Computed values

At the r²SCAN+SOC level, the (100) face of monoclinic BaAg2SnS2Se2 in C2 (12.3 Å film) (remark: doubtful: it includes the strain energy of another functional's geometry) shows a surface energy of 0.3 J/m2. According to rev-vdW-DF2, the (100) face of orthorhombic AgSbS in Pnma (18.5 Å film) has an ionization energy of 4.9 eV.